Calculated properties

- Pt3Te2, nanosheet, -2% biaxial strain in its plane: PET-OMat-S (machine-learned potential) (remark: without LO-TO splitting) top optical phonon 169 cm-1
- ordered Cd0.5Hg0.5S0.5Te0.5 in #156: PBEsol (remark: without LO-TO splitting) top optical phonon 256 cm-1